Within r2SCAN meta-GGA, a (100) film of ThSb2 (about 9 Å thick, with P for the outermost Sb) (remark: doubtful) is found to have a near-Fermi-level density of states (DOS, window half-width ≈ 0.2 eV) of 0.596 states/eV per atom.

Within DFT (PBEsol), a sheet of In2Sb6Se6TeS5 is found to have a mean nearest-neighbor separation of 2.677 Å, a separation of the outermost nuclei along the surface normal of 6.986 Å, a cell parameter a of 7.880 Å, a b lattice parameter of 13.73 Å, an average distance from Te to its 3 nearest neighbors of 2.954 Å and an average distance from S to its 3 nearest neighbors of 2.718 Å.

The (0 1 0) facet of Ge3SnTe4 (Cm) (4.2 Å film) was studied in HSE06 hybrid DFT, where its ionization potential (IP) equals 4.66 eV.

Within DFT (PBEsol), a substitutional sulfur impurity at the nitrogen site (next to 3 Mo and 3 Nb) in MoN3Nb2 (P-6m2) (1 in 12) is found to have a cell parameter a of 2.945 Å, a lattice constant c of 8.605 Å, a ⟨d⟩ from the doped site to its 6 NNs of 2.323 Å and a per-atom volume change ΔV/V0 of 3.602 %.